the hydrogen interstitial (H_i) in the vicinity of the Si(001)–SiO2 interface (structural model 2) (3.9 Å into the amorphous SiO2 from interface 1, bonded to 1 H at charge +1, bonded to 1 H at charge -1, Fermi level at the VBM of Si, against H2 molecules) was studied in HSE06 (remark: one site in one model; its rebonding leaves an atom further out short of a bond; the defect moves or rebonds away from this site; not checked against measurements), where its formation energy (charge +1) equals -0.38 eV, its formation energy (charge 0) equals -0.15 eV and its formation energy (charge -1) equals 0.75 eV.

diffusion of the pair of substitutional Cu and a vacancy on Si sites along the (103)[010] symmetric tilt grain boundary in C11b WSi2 was studied in RPBE (remark: not checked against measurements), where its segregation energy from the same defect in bulk WSi2 (negative if bound) equals -2.05 eV.